DFT results

| crystal | space group | system | theory | remark | result |
|---|---|---|---|---|---|
| HfSnSSe3 | P3m1 | +2% biaxial strain in the (0001) plane, other dimensions held | PBE+D3(BJ) | - | directional harmonic mean hole mass ⟨1/m_h*⟩⁻¹ 0.525 m₀; energy difference ΔE with respect to the unstrained lattice 8.337 meV per atom; avg. in-plane stress (+ = tension) 2.688 GPa |
| matlockite-type BaClF | - | - | GLLB-SC | - | directional harmonic mean hole mass ⟨1/m_h*⟩⁻¹ 1.804 m₀ |
| Pb4SnTe5 | R-3m | - | PBEsol | doubtful | directional harmonic mean hole mass ⟨1/m_h*⟩⁻¹ 0.089 m₀ |
| Al2GaInN4 | P-6m2 | at 4 GPa | r2SCAN+D3(BJ)-ATM+SOC | - | directional harmonic mean hole mass ⟨1/m_h*⟩⁻¹ 0.597 m₀ |
| SnSi11 | R3 | - | GFN1-xTB (tight binding) | - | directional harmonic mean hole mass ⟨1/m_h*⟩⁻¹ 0.332 m₀; G_Hill 42.07 GPa; modulus of elasticity (Hill average) 108.0 GPa; C11 146.2 GPa; C12 55.33 GPa |
| scandium orthoaluminate (ScAlO3) | R3 | - | PBE | - | directional harmonic mean hole mass ⟨1/m_h*⟩⁻¹ 1.268 m₀ |
| B5GaN3P3 | P-6m2 | at 0.5 GPa | rev-vdW-DF2 | - | directional harmonic mean hole mass ⟨1/m_h*⟩⁻¹ 0.191 m₀ |
| CaHf2O6Sr | Imm2 | - | LDA | doubtful | directional harmonic mean hole mass ⟨1/m_h*⟩⁻¹ 0.775 m₀ |
| cubic strontium difluoride | Fm-3m | - | LDA | doubtful | directional harmonic mean hole mass ⟨1/m_h*⟩⁻¹ 2.011 m₀ |
| Mo2SSe3 | - | sheet, +0.75% biaxial strain in its plane | GFN1-xTB (tight binding) | - | directional harmonic mean hole mass ⟨1/m_h*⟩⁻¹ 1.742 m₀; energy difference ΔE with respect to the unstrained lattice 1.090 meV per atom; average in-plane stress σ_2D (+ tensile, − compressive) 0.713 N/m |
| lambda-Ta2O5 | Pbam | at 10 GPa | GLLB-SC | - | directional harmonic mean hole mass ⟨1/m_h*⟩⁻¹ 2.027 m₀ |
| MnS3Sb | R-3 | -2.4% biaxial strain in the (0001) plane, other dimensions held | vdW-DF-C09 | doubtful: the gap is so narrow that the bands may be inverted | directional harmonic mean hole mass ⟨1/m_h*⟩⁻¹ 1.306 m₀ |
| MgO2Zn | Cm | -0.5% biaxial strain in the (010) plane | PBEsol | doubtful | directional harmonic mean hole mass ⟨1/m_h*⟩⁻¹ 0.897 m₀ |
| C5Si4Sn | P3m1 | +3% uniaxial strain along [1-100] | TPSS | - | directional harmonic mean hole mass ⟨1/m_h*⟩⁻¹ 0.578 m₀ |
| W2MoS4Se2 | - | sheet | GFN1-xTB (tight binding) | doubtful | directional harmonic mean hole mass ⟨1/m_h*⟩⁻¹ 0.845 m₀ |
| PbGe3Te4 | Pm | - | r2SCAN | - | directional harmonic mean hole mass ⟨1/m_h*⟩⁻¹ 0.218 m₀ |
| Mo2Se3Te | Pmm2 | - | LDA | - | directional harmonic mean hole mass ⟨1/m_h*⟩⁻¹ 1.134 m₀ |
| 2H-silver gallate | - | -3.6% biaxial strain in the (0001) plane, other dimensions held | PBE+D3 | - | directional harmonic mean hole mass ⟨1/m_h*⟩⁻¹ 1.246 m₀ |
| HgS2Zn | P63mc | - | TPSS | - | directional harmonic mean hole mass ⟨1/m_h*⟩⁻¹ 0.225 m₀ |
| InGa3O6 | Cm | +1.5% biaxial strain in the (001) plane | PBE | doubtful | directional harmonic mean hole mass ⟨1/m_h*⟩⁻¹ 1.609 m₀ |
| Al3As2InP2 | Pmm2 | -1.6% uniaxial strain along [100] | GLLB-SC | - | directional harmonic mean hole mass ⟨1/m_h*⟩⁻¹ 0.313 m₀ |
| perovskite NO2SrTa | - | +4.5% biaxial strain in the (100) plane, other dimensions held | r2SCAN | - | directional harmonic mean hole mass ⟨1/m_h*⟩⁻¹ 0.388 m₀; energy difference ΔE with respect to the unstrained lattice 74.04 meV per atom; avg. in-plane stress (+ = tension) 18.20 GPa |
| hafnium titanate (HfTiO4) | Pmmn | at 20 GPa | PBE | doubtful | directional harmonic mean hole mass ⟨1/m_h*⟩⁻¹ 1.097 m₀ |
| Al2Se3 | P-3m1 | +0.8% uniaxial strain along [1-100] | PBE+D3(BJ) | doubtful: the gap is so narrow that the bands may be inverted | directional harmonic mean hole mass ⟨1/m_h*⟩⁻¹ 0.379 m₀ |